First-principles data

DFT-PBEsol gives Cd4FeOTeSe3 (No. 1) a V/N of 25.0 Å3/atom.

DFT-r2SCAN gives the B1 NpS (001) surface (13.5 Å film) a surface energy σ of 0.44 J m-2.

r2SCAN+D3(BJ) gives substitutional Ga on the Ge site (Ga_Ge) (4-fold site) in strontium magnesium gold germanide (Sr2MgAu4Ge3) (No. 21) (1 in 9) an electronic DOS in a window of about ±0.4 eV centered on the Fermi energy of 0.406 states/eV per atom.

MS-B86bl predicts that Ta substituting for Zr in ZrMo2SiC4 (P3m1) (1 in 4) has an electronic DOS in a window of about ±0.4 eV centered on the Fermi energy of 0.322 states/eV per atom.

DFT-PBEsol gives a (100)-oriented surface of Rh-Pt compound RhPt (No. 129) (10.9 Å film) a surface energy σ of 2.61 J m-2.

DFT-PBEsol predicts that substitutional Bi on the Sb site (Bi_Sb) in barium magnesium tin antimonide (Ba2Mg4Sn3Sb) (No. 115) (1 in 4) (remark: doubtful) has an electronic DOS in a window of about ±0.4 eV centered on the Fermi energy of 0.232 states/eV per atom.

DFT-HSE06 predicts that a neutral vacancy on the F sublattice (V_F) in Ag6Mo2O7F3Cl (No. 156) (38-atom cell, from the pure elements) (remark: doubtful: it includes the strain energy of another functional's geometry) has a formation energy of 4.95 eV.

DFT (LDA) gives neutral Al on the Cu site (Al_Cu) (next to 6 Al, 4 Cu and 2 Ni) in Ni-Cu-Al compound NiCu5Al4 (No. 8) (30-atom cell, from the pure elements) (remark: doubtful: it includes the strain energy of another functional's geometry) a formation energy of 0.05 eV.

DFT-r2SCAN predicts that neutral Y on the Sc site (Y_Sc) (site 1 of 2) in yttrium scandium aluminum nitride (Y2Sc4AlN7) (No. 166) (42-atom cell, from the pure elements) has a formation energy of 0.89 eV.

BLYP+D3(BJ) gives ordered GaSe0.125S0.875 (No. 8) (remark: doubtful: it includes the strain energy of another functional's geometry) an E_f of -0.79 eV/atom.

DFT-r2SCAN gives δ1-MoN an electronic DOS in a window of about ±0.4 eV centered on the Fermi energy of 0.548 states/eV per atom.

HISS predicts that a (110)-oriented surface of Mo-Ru-Cu compound Mo2RuCu (No. 99) (6.7 Å film) (remark: doubtful: it includes the strain energy of another functional's geometry) has a surface energy σ of 2.59 J m-2.

DFT-PBEsol gives a slab cut parallel to the (010) plane of bismuth antimonide (Bi5Sb7) (about 13 Å thick ({11-20} on the underlying hexagonal axes), with Sn for the outermost Sb) a work function φ of 4.12 eV.

DFT-r2SCAN predicts that substitutional Sb on the P site (Sb_P) in BaMnP2Se8 (No. 147) (1 in 6) has a net spin magnetic moment per cell of 9 Bohr magnetons and a largest local magnetic moment (spin contribution) of 3.432 Bohr magnetons.

DFT-HSE06 predicts that a (11-20)-oriented surface of lutetium telluride (Lu2Te3) (No. 148) (7.3 Å film) has a calculated minimum direct band gap of 1.915 eV.

r2SCAN+D3(BJ) predicts that the CaBiO2I (100) surface (No. 107) (8.0 Å film) has a valence band maximum below the vacuum level of 5.50 eV.